With HSE06, we obtain for GeNiSrZn2 (space group Cmcm) a mean atomic volume of 19.2 A^3/atom. With LDA, we obtain for SrPtGe3 (space group I4mm) (at 5 GPa) a mean atomic volume of 18.8 A^3/atom.